When Si3CN4 [Pm] is calculated with DFT-PBEsol, the mean atomic volume is 10.6 Å³ per atom. We ran DFT-r2SCAN on Na3K3AsP2H3 [R3, #146] and found that its mean atomic volume is 23.4 Å³ per atom. When Zn8PdCa3 [C2/m, #12] is calculated with MACE-MPA-0 (machine-learned potential), the mean atomic volume is 18.8 Å³ per atom. When OsRbCsO4 [I-4, #82] is calculated with MACE-MPA-0 (machine-learned potential), the mean atomic volume is 27.8 Å³ per atom. When Al4NiPtRu2 [P4mm, #99] is calculated with MACE-MPA-0 (machine-learned potential), the mean atomic volume is 13.4 Å³ per atom. When GaTaO4 [Pbcn] is calculated with DFT-HSE06, the mean atomic volume is 10.5 Å³ per atom. We ran PET-OMat-S (machine-learned potential) on GaCoRhHf [F-43m, #216] and found that its mean atomic volume is 14.8 Å³ per atom. When AuNb [P4/mmm, #123] is calculated with DFT-r2SCAN, the mean atomic volume is 17.4 Å³ per atom.